Computed values

| crystal | case | theory | remark | E_seg relative to a substitutional site in bulk Al₃Sc (negative if bound) [eV] |
|---|---|---|---|---|
| Sc-site P at the [001] symmetric tilt Σ5 (310) boundary in the L1₂ intermetallic Al₃Sc | substituting for Sc 2.4 Å from the boundary plane, one solute atom per 1.06 nm² | r²SCAN | not checked against measurements; the solute relaxes over 1 Å off that site | -1.59 |